Calculated properties

Q: What does PBEsol give for Ge<sub>2</sub>Pb<sub>3</sub>SeTe<sub>4</sub> in R3m?
A: The average volume per atom is 29.2 Å3/atom.

Task: estimate the HSE06 result for Mo<sub>3</sub>Nb<sub>3</sub>PtTa in Pmmm.
Answer: average volume per atom 16.5 Å3/atom

Q: What does PBEsol give for STi<sub>2</sub> in P-3m1?
A: The elastic modulus C<sub>13</sub> is 98.89 GPa, the elastic modulus C<sub>33</sub> is 232.5 GPa, the elastic modulus C<sub>44</sub> is 62.84 GPa, the ν (Hill average) is 0.322, the longitudinal wave velocity of the polycrystalline aggregate is 6.702 km/s and the v<sub>t</sub> (polycrystal) is 3.434 km/s.

Q: What does AM05 give for Cl<sub>3</sub>FPRb in P1?
A: The average volume per atom is 31.1 Å3/atom.

Task: estimate the PBEsol result for Au<sub>2</sub>CdSr in R-3m.
Answer: ρ(300 K) 11.2 micro-ohm cm

Q: What does rVV10 give for W3MoS4O4 in Pm (-2% uniaxial strain along [100]) (remark: without LO-TO splitting)?
A: The highest phonon wavenumber at q = 0 (without LO–TO splitting) is 613 1/cm.

Task: estimate the PBEsol result for CdSc<sub>2</sub>Se<sub>4</sub> in P-42m.
Answer: static dielectric constant κ 10.5

Q: What does LDA give for CN<sub>2</sub>Zn in R-3m?
A: The incompressibility is 128 GPa.

Task: estimate the HISS result for Ag<sub>3</sub>Pd<sub>5</sub> in Cmmm.
Answer: D(E) averaged from about 0.2 eV below to about 0.2 eV above E<sub>F</sub> 0.391 states/eV per atom

Task: estimate the r2SCAN result for Be<sub>4</sub>O<sub>3</sub>S in Amm2 (+2% isotropic strain within the (001) plane).
Answer: lowest optical phonon frequency at Γ (imaginary shown as negative) 145.5 1/cm, relative permittivity ε<sub>r</sub> (electronic contribution, averaged over directions) 3.619 and directionally averaged long-wavelength refractive index 1.902

Task: estimate the PBEsol result for Cl<sub>6</sub>In<sub>2</sub>Pb in R3 (lattice parameters set to In<sub>2</sub>PbBr<sub>6</sub> values).
Answer: static dielectric constant κ 12.4

Task: estimate the SevenNet-l3i5 (machine-learned potential) result for ordered Zr<sub>3</sub>In<sub>0.5</sub>Al<sub>0.5</sub> in Pm-3.
Answer: lowest optical phonon frequency at Γ (imaginary shown as negative) 60.46 1/cm

Q: What does HSE06 give for PbSSe<sub>3</sub>Zn<sub>3</sub> in P3m1?
A: The E<sub>f</sub> is -0.72 eV atom⁻¹.

Task: estimate the PET-OMAD-S (machine-learned potential) result for AlAsGa<sub>3</sub>Sb<sub>3</sub> in Cm.
Answer: Debye temperature derived from elastic moduli 263.0 K

Task: estimate the r2SCAN+D3(BJ)-ATM result for FHOZn in R3m (relaxed from the Cm phase).
Answer: structural energy difference relative to the R3m form 0.00 meV atom⁻¹

Q: What does r2SCAN give for AsCd<sub>4</sub>P<sub>2</sub>Rb in R-3m (+0.5% isotropic strain within the (0001) plane)?
A: The unit cell dimension a is 4.429 angstrom, the c-axis lattice parameter is 37.01 angstrom, the mass per unit volume is 5.324 g cm⁻³, the avg. NN distance r<sub>NN</sub> is 2.729 angstrom, the minimum distance from P to its nearest neighbors is 2.577 angstrom and the maximum distance from P to its first-shell neighbors is 2.596 angstrom.